First-principles data

Ti4AlN3 MAX phase, +1.2% biaxial strain in the (0001) plane / GGA-PBEsol / strain normal to the (0001) plane -0.649 %